cubic antiperovskite La3AlN | r2SCAN | enthalpy of formation: -0.89 eV per atom
TiAl2Si2 (space group P-3m1) | LAK | enthalpy of formation: -0.04 eV per atom